Computed values

RPBE//rev-vdW-DF2 predicts that the reaction Ru(CH2CHCH2)2(cod)* → Ru(CH2CHCH2)(cod)* + CH2CHCH2* on Ru(0001) precovered with 7.5 O per nm² (1.59 nm² cell, cod: 1,5-cyclooctadiene) (remark: any barrier to entering the layer is left out; the saddle is mainly another motion than the bond's breaking) has a transition-state level on the energy profile, with the gas-phase reactant as zero of 1.29 eV.